According to r²SCAN, cubic Ni<sub>6</sub>InSb (space group Fm-3m) (remark: metallic, and in good metals electrons carry most of the heat) has a mean sound velocity (Debye average) of 3.18 km/s, a highest acoustic velocity v<sub>max</sub> over all propagation directions of 5.75 km/s, a minimum acoustic velocity v<sub>min</sub> over all propagation directions of 2.35 km/s, a polycrystalline acoustic impedance of 53.2 MRayl and a Cahill's glass limit of the phonon thermal conductivity at 300 K of 1.01 W/(m·K).